## initially bare Mo(110), after adsorbing 3.6 Br per nm², removal of one surface atom as Mo(g), 0.84 nm² cell
r²SCAN+rVV10 results
remark: not checked against measurements; an upper bound
removal energy of the most easily removed site found, with surface species providing any ligands: 7.22 eV

## Si₀.₅Ge₀.₅(100)-(2×1), one H per dimer atom, with 3.3 HF nm⁻² adsorbed, removal of one surface atom as GeF4(g), lateral cell area of 1.23 nm²
HSE06//r²SCAN+rVV10 results
remark: not checked against measurements; a rebuilt layer, which a real surface needn't reach; an upper bound; one random arrangement of the alloy
removal energy of the most easily removed site found, with surface species providing any ligands: 5.85 eV

## amorphous InGaZnO₄ with OH (rearranged, 6.9 HCl adsorbed per nm²), removal of one surface atom as ZnCl2(g), lateral cell area of 1.16 nm²
rev-vdW-DF2//r²SCAN+rVV10 results
remark: not checked against measurements; a rebuilt layer, which a real surface needn't reach; an upper bound; one patch of a glass that a learned potential made
removal energy of the most easily removed site found, with surface species providing any ligands: 1.38 eV

## initially clean m-HfO₂(1̄11) with an adsorbed HBr density of 1.5 × 10¹⁴ cm⁻², removal of one surface atom as H2O(g), lateral cell area of 1.31 nm²
r²SCAN+rVV10 results
remark: not checked against measurements; an upper bound
removal energy of the most easily removed site found, with surface species providing any ligands: 2.85 eV

## hydroxylated monoclinic ZrO2(-111), with 4.5 bridging OH per nm², after adsorbing 1.5 HCl per nm², removal of one surface atom as H2O(g), 1.33 nm² cell
RPBE//r²SCAN+rVV10 results
remark: not checked against measurements; a rebuilt layer, which a real surface needn't reach; an upper bound
removal energy of the most easily removed site found, with surface species providing any ligands: 0.74 eV

## F-adsorbed Al(111) (θ = 7.3 F/nm², initially adsorbate-free surface), removal of one surface atom as AlF(g), lateral cell area of 0.83 nm²
RPBE//r²SCAN+rVV10 results
remark: not checked against measurements; a rebuilt layer, which a real surface needn't reach; an upper bound
removal energy of the most easily removed site found, with surface species providing any ligands: 1.82 eV

## (101) surface of α-cristobalite SiO₂ at an initial F coverage of 4.9 nm⁻² and an added HF coverage of 0.6 nm⁻², removal of one surface atom as SiF4(g), lateral cell area of 1.63 nm²
HSE06//r²SCAN+rVV10 results
remark: not checked against measurements; a rebuilt layer, which a real surface needn't reach; an upper bound
removal energy of the most easily removed site found, with surface species providing any ligands: 4.61 eV

## F-substituted hydroxylated β-Ga₂O₃(010) (11.6 OH/nm² replaced, out of 5.8 terminal and 5.8 bridging OH/nm²), removal of one surface atom as GaF3(g), lateral cell area of 1.37 nm²
HSE06//r²SCAN+rVV10 results
remark: not checked against measurements; a rebuilt layer, which a real surface needn't reach; an upper bound
removal energy of the most easily removed site found, with surface species providing any ligands: 4.24 eV

## Si(111), with one H on each top Si atom, after replacing 5.2 H per nm² by Cl, removal of one surface atom as SiCl(g), 1.15 nm² cell
r²SCAN+rVV10 results
remark: not checked against measurements; an upper bound
removal energy of the most easily removed site found, with surface species providing any ligands: 6.33 eV

## initially clean NiAl(110) after adsorption of 26.0 F atoms per nm², removal of one surface atom as Ni(g), lateral cell area of 0.92 nm²
r²SCAN+rVV10 results
remark: not checked against measurements; a rebuilt layer, which a real surface needn't reach; an upper bound
removal energy of the most easily removed site found, with surface species providing any ligands: 5.43 eV

## HF-adsorbed AlN(101̄0) (surface density 3.2 HF nm⁻², no preadsorbed species), removal of one surface atom as AlF3(g), lateral cell area of 0.93 nm²
RPBE//r²SCAN+rVV10 results
remark: not checked against measurements; an upper bound
removal energy of the most easily removed site found, with surface species providing any ligands: 6.03 eV

## surface of amorphous Al₂O₃, initially clean, with HCl adsorbed at an areal density of 7.2 nm⁻², removal of one surface atom as AlCl3(g), lateral cell area of 1.11 nm²
HSE06//r²SCAN+rVV10 results
remark: not checked against measurements; a rebuilt layer, which a real surface needn't reach; an upper bound; one patch of a glass that a learned potential made
removal energy of the most easily removed site found, with surface species providing any ligands: 1.53 eV

## TiN(111), with a full layer of O in the places of the next N, after adsorbing 9.7 Cl per nm², removal of one surface atom as TiCl4(g), 0.93 nm² cell
rev-vdW-DF2//r²SCAN+rVV10 results
remark: not checked against measurements; a rebuilt layer, which a real surface needn't reach; an upper bound
removal energy of the most easily removed site found, with surface species providing any ligands: 5.60 eV

## Br-adsorbed Cu(100) (θ = 3.9 Br/nm², initially adsorbate-free surface), removal of one surface atom as CuBr2(g), lateral cell area of 1.01 nm²
rev-vdW-DF2//r²SCAN+rVV10 results
remark: not checked against measurements; an upper bound
removal energy of the most easily removed site found, with surface species providing any ligands: 4.64 eV

## anatase-phase TiO₂(101) slab, bare at the start, after O → 2 F replacement at 5.2 O sites per nm², removal of one surface atom as TiF4(g), lateral cell area of 1.16 nm²
r²SCAN+rVV10 results
remark: not checked against measurements; an upper bound
removal energy of the most easily removed site found, with surface species providing any ligands: 3.57 eV

## initially bare Pt(111), after adsorbing 22.5 O per nm², removal of one surface atom as PtO2(g), 0.80 nm² cell
rev-vdW-DF2//r²SCAN+rVV10 results
remark: not checked against measurements; a rebuilt layer, which a real surface needn't reach; an upper bound
removal energy of the most easily removed site found, with surface species providing any ligands: 4.66 eV

## HF adsorbed at 0.5 nm⁻² on hydroxylated bixbyite Y₂O₃(111) bearing 3.1 bridge-bonded OH per nm², removal of one surface atom as H2O(g), lateral cell area of 1.94 nm²
RPBE//r²SCAN+rVV10 results
remark: not checked against measurements; an upper bound
removal energy of the most easily removed site found, with surface species providing any ligands: 1.62 eV

## initially clean RuAl(110) after adsorption of 8.0 I atoms per nm², removal of one surface atom as AlI3(g), lateral cell area of 1.00 nm²
rev-vdW-DF2//r²SCAN+rVV10 results
remark: not checked against measurements; an upper bound; r2SCAN+rVV10's magnetism here may be an artefact
removal energy of the most easily removed site found, with surface species providing any ligands: 3.81 eV

## originally bare (101̄0) face of wurtzite-type ZnO after uptake of 6.0 HF molecules per square nanometer, removal of one surface atom as H2O(g), lateral cell area of 1.34 nm²
rev-vdW-DF2//r²SCAN+rVV10 results
remark: not checked against measurements; a rebuilt layer, which a real surface needn't reach; an upper bound
removal energy of the most easily removed site found, with surface species providing any ligands: 1.37 eV

## initially bare CoSi2(111), ending in a Si-Co-Si trilayer, after adsorbing 3.6 F per nm², removal of one surface atom as SiF4(g), lateral cell area of 1.10 nm²
RPBE//r²SCAN+rVV10 results
remark: not checked against measurements; an upper bound
removal energy of the most easily removed site found, with surface species providing any ligands: -0.20 eV

## HCl-adsorbed GaN(101̄0) (surface density 6.1 HCl nm⁻², no preadsorbed species), removal of one surface atom as NH3(g), lateral cell area of 0.99 nm²
RPBE//r²SCAN+rVV10 results
remark: not checked against measurements; an upper bound
removal energy of the most easily removed site found, with surface species providing any ligands: 3.58 eV

## initially clean InP(110) after adsorption of 5.4 H atoms per nm², removal of one surface atom as InH3(g), lateral cell area of 1.47 nm²
r²SCAN+rVV10 results
remark: not checked against measurements; an upper bound
removal energy of the most easily removed site found, with surface species providing any ligands: 4.12 eV

## initially bare NiSi(010), in the setting Pnma, whose b is the shortest axis, after adsorbing 10.6 I per nm², removal of one surface atom as NiI2(g), 1.13 nm² cell
RPBE//r²SCAN+rVV10 results
remark: not checked against measurements; a rebuilt layer, which a real surface needn't reach; an upper bound; the starting surface has a lower form
removal energy of the most easily removed site found, with surface species providing any ligands: 0.59 eV

## initially bare Ge(100), with buckled dimers (p(2×2)), after adsorbing 3.1 HBr per nm², removal of one surface atom as GeBr2(g), 1.28 nm² cell
r²SCAN+rVV10 results
remark: not checked against measurements; an upper bound
removal energy of the most easily removed site found, with surface species providing any ligands: 4.21 eV

## rearranged, initially bare β-Si₃N₄(0001) with 2.0 N/nm² each replaced by 3 Cl, removal of one surface atom as SiCl4(g), lateral cell area of 1.50 nm²
RPBE//r²SCAN+rVV10 results
remark: not checked against measurements; a rebuilt layer, which a real surface needn't reach; an upper bound
removal energy of the most easily removed site found, with surface species providing any ligands: 7.25 eV